{"formula": "Bi2O2Se", "sg": "I4/mmm", "case": "Si substituting for Se, 1 in 5", "xc": "HSE", "remark": "doubtful: two programs disagree under PBEsol", "largest spin moment on one atom [μB]": 0.938}